crystal & system & theory & remark & change in apparent activation energy relative to the clean surface, both measured from the gas phase [eV] \\
\hline
the reaction SiHCl3* → SiHCl2* + Cl* on Si-terminated tetragonal MoSi2(112) precovered with 6.5 Br per nm² & 1.24 nm² cell & rev-vdW-DF2 & this method missed its lab check on clean surfaces' barriers; the layer has a lower arrangement that the search missed; the barrier may be too high, as the path starts above the reactants' lowest state; the surface itself rearranges; counts from the reactant's rearranged layer; the top may be too high, as its layer is in a higher form than the reactant's; it binds differently on the clean surface & 1.69 \\
step CH3CH(CH3)OH* → CH3CH(CH3)O* + H* on p-cymene-precovered Ru(0001) (0.6 p-cymene/nm²) & 1.59 nm² cell, cymene: p-cymene & r2SCAN+rVV10//rev-vdW-DF2 & the same calculation in rev-vdW-DF2 missed its lab check on clean surfaces' barriers; the clean surface's cell may differ in width & 0.03 \\
reaction Cu(hfac)(vtms)* → Cu(CF3C(O)CC(CF3)O)(vtms)* + H* on Al-terminated θ-CuAl2(001) precovered with 1.6 hfac per nm² & 1.83 nm² cell, hfac: hexafluoroacetylacetonate, vtms: vinyltrimethylsilane, SiC5H12 & rev-vdW-DF2 & this method missed its lab check on clean surfaces' barriers; the surface itself rearranges; the layer rearranges into a higher form than its reference, and a lower one may exist; it binds differently on the clean surface & 1.53 \\
Cl transfer to the surface (TiCl4* → TiCl3* + Cl*) on the Al-terminated Al3Ti(110) slab with a preadsorbed H layer of 17.1 atoms nm⁻² & 1.4 nm² of surface per periodic cell & RPBE//rev-vdW-DF2 & the search may have missed a lower arrangement of the layer; it binds differently on the clean surface & 0.79 \\
the reaction CH3CH2OH* → CH3CHOH* + H* on Rh(111) precovered with 1.9 (EtCp) per nm² & 1.57 nm² cell & rev-vdW-DF2 & this method missed its lab check on clean surfaces' barriers; it binds differently on the clean surface; the clean surface's cell may differ in width & 0.18 \\
Cl transfer to the surface (TaCl5* → TaCl4* + Cl*) on the Al-terminated Al3Ta(110) slab with a preadsorbed H layer of 17.2 atoms nm⁻² & 1.4 nm² of surface per periodic cell & optB88-vdW//rev-vdW-DF2 & the same calculation in rev-vdW-DF2 missed its lab check on clean surfaces' barriers; the surface itself rearranges; the search may have missed a lower arrangement of the layer; may include a further rebuilding of the surface; it binds differently on the clean surface & 0.41 \\
step H2O* + F* → HF* + OH* on Mo(321) with a preadsorbed F coverage of 10.8 nm⁻² & 1.11 nm² of surface per periodic cell & r2SCAN+rVV10//rev-vdW-DF2 & the same calculation in rev-vdW-DF2 missed its lab check on clean surfaces' barriers; it binds differently on the clean surface & 1.35 \\
WOF(a) → WF(a) + O(a) on Si-terminated t-WSi2(112) predosed to a coverage of 9.6 F atoms/nm² & 1.24 nm² of surface per periodic cell & rev-vdW-DF2 & this method missed its lab check on clean surfaces' barriers; the barrier may be too high, as the path starts above the reactants' lowest state; the surface itself rearranges; may include a further rebuilding of the surface & 0.90 \\
the reaction Ir(MeCp)(cod)* + O* → Ir(MeCp)* + cyclo[CH(O)CH2CH2CHCHCH2CH2CH]* on Ir(111) precovered with 7.4 O per nm² & 1.61 nm² cell, cod: 1,5-cyclooctadiene & optB88-vdW//rev-vdW-DF2 & the same calculation in rev-vdW-DF2 missed its lab check on clean surfaces' barriers; the clean surface's value is doubtful; DFT didn't follow the whole path; it binds differently on the clean surface; the clean surface's cell may differ in width & 1.15 \\
H transfer to the surface (SiH3CH3* → SiH2CH3* + H*) on the Si-terminated Mo3Si(110) slab with a preadsorbed Br layer of 7.4 atoms nm⁻² & 1.35 nm² of surface per periodic cell & rev-vdW-DF2 & this method missed its lab check on clean surfaces' barriers; the layer rearranges into a higher form than its reference, and a lower one may exist; it binds differently on the clean surface & 1.83 \\
reaction SiH4* + Cl* → SiH3* + HCl* on Si-terminated PtSi(011) (axes b < a < c) precovered with 6.3 Cl per nm² & 1.58 nm² of surface per periodic cell & r2SCAN+rVV10//rev-vdW-DF2 & the same calculation in rev-vdW-DF2 missed its lab check on clean surfaces' barriers; only an estimate, as no saddle converged & 0.98 \\
AlH(CH3)2* → AlH(CH3)* + CH3* on Cp-precovered (2.4 nm⁻²) Al/Ni-terminated NiAl(110) & 1.64 nm² of surface per periodic cell & RPBE//rev-vdW-DF2 & the search may have missed a lower arrangement of the layer; the clean surface's cell may differ in width & 0.64 \\
the reaction RhCl3* → RhCl2* + Cl* on Si-terminated MnP-type RhSi(011) (axes b < a < c) precovered with 12.6 Si per nm² & 1.58 nm² cell & r2SCAN+rVV10//rev-vdW-DF2 & the same calculation in rev-vdW-DF2 missed its lab check on clean surfaces' barriers; the surface itself rearranges; the layer rearranges into a higher form than its reference, and a lower one may exist; the search may have missed a lower arrangement of the layer; only an estimate, as no saddle converged; the clean surface's value is doubtful & -1.41 \\
reaction AlI3* → AlI2* + I* on Al-terminated γ-TiAl(110) precovered with 17.5 Al per nm² & 1.37 nm² of surface per periodic cell & RPBE//rev-vdW-DF2 & the clean surface's value is doubtful & 0.68 \\
reaction HI* → H* + I* on Ni-terminated δ-Ni2Si(100) (axes b < a < c) precovered with 6.7 I per nm² & 1.05 nm² of surface per periodic cell & r2SCAN+rVV10//rev-vdW-DF2 & the same calculation in rev-vdW-DF2 missed its lab check on clean surfaces' barriers; the barrier may be too high, as the path starts above the reactants' lowest state; the saddle is mainly another motion than the bond's breaking; the clean surface's value is doubtful & 0.48 \\
reaction Si2H6* → 2 SiH3* on Si-terminated CoSi2(111) precovered with 1.3 iPr-amd per nm² & 1.49 nm² cell, iPr-amd: N,N'-diisopropylacetamidinate & rev-vdW-DF2 & this method missed its lab check on clean surfaces' barriers; the clean surface's cell may differ in width & 0.31 \\
the reaction Co(iPr-amd)2* → Co(iPr-amd)* + iPr-amd* on Co/Si-terminated CoSi(100) precovered with 20.5 Co per nm² & 1.56 nm² cell, iPr-amd: N,N'-diisopropylacetamidinate & RPBE//rev-vdW-DF2 & may include the slab's own magnetism; the clean surface was searched harder than the layer; only an estimate, as no saddle converged; may be bound too weakly, as this method favours another spin; the clean surface's value is doubtful & 1.18 \\
reaction Al(CH3)2Cl* → Al(CH3)Cl* + CH3* on Al/Ir-terminated IrAl(110) precovered with 2.9 PF3 per nm² & 1.02 nm² of surface per periodic cell & r2SCAN+rVV10//rev-vdW-DF2 & the same calculation in rev-vdW-DF2 missed its lab check on clean surfaces' barriers; the saddle has no imaginary mode on a rigid slab; the clean surface's value is doubtful & 0.10 \\
the reaction RhCl3* → RhCl2* + Cl* on Al/Rh-terminated RhAl(110) precovered with 15.8 Rh per nm² & 1.01 nm² cell & rev-vdW-DF2 & this method missed its lab check on clean surfaces' barriers; the surface itself rearranges; the clean surface's value is doubtful & -0.51 \\
the reaction Al(CH3)3* → Al(CH3)2* + CH3* on Al/Sc-terminated Al3Sc(111) precovered with 7.7 Br per nm² & 1.16 nm² cell & rev-vdW-DF2 & this method missed its lab check on clean surfaces' barriers; it binds differently on the clean surface & 2.08 \\
SiH2I2* → SiHI2* + H* on NiSi2(111), Si-terminated, 1.7 PF3 nm⁻² precoverage & 1.15 nm² of surface per periodic cell & r2SCAN+rVV10//rev-vdW-DF2 & the same calculation in rev-vdW-DF2 missed its lab check on clean surfaces' barriers; it binds differently on the clean surface & -0.24 \\
TaBr5* → TaBr4* + Br* on TaSi2(10-12), Si-terminated, 6.5 CH3 nm⁻² precoverage & 1.53 nm² of surface per periodic cell & rev-vdW-DF2 & this method missed its lab check on clean surfaces' barriers; the saddle has no imaginary mode on a rigid slab; the surface itself rearranges; the layer rearranges into a higher form than its reference, and a lower one may exist; getting through the layer probably has a higher barrier; it binds differently on the clean surface & 1.67 \\
NbCl5* → NbCl4* + Cl* on NbSi2(10-12), Si-terminated, 6.5 CH3 nm⁻² precoverage & 1.53 nm² of surface per periodic cell & r2SCAN+rVV10//rev-vdW-DF2 & the same calculation in rev-vdW-DF2 missed its lab check on clean surfaces' barriers; the surface itself rearranges; the layer rearranges into a higher form than its reference, and a lower one may exist; may include a further rebuilding of the surface; getting through the layer probably has a higher barrier; it binds differently on the clean surface & 2.63 \\